Ba2YAlO5 [P21/m] | r²SCAN | average volume per atom: 16.1 A^3/atom
SnGeTe2 [R3m], temperature: 300 | Boltzmann equation in r2SCAN | κ$_l$,avg (300 K, phonon BTE, r2SCAN): 1.55 W/mK | lowest directional κ$_L$ at room temperature (r2SCAN, phonon BTE): 0.97 W/mK | ratio of κ$_L$ in the most conductive direction to that in the least conductive at room temperature (Boltzmann transport, r²SCAN): 1.88 | mean phonon Γ/ω at room temperature (r2SCAN BTE): 3.01 % | off-diagonal fraction κ$_{OD}$/κ$_L$ at room temperature (BTE, r2SCAN): 8.29 %
MgZn4Be3Te8 [P-4] | r2SCAN with the gap of HSE06, with independent particles | n$_{max}$ at 633 nm: 2.79
LiGe [P2/m], (11-2) surface | r²SCAN | surface energy σ: 0.48 J/m^2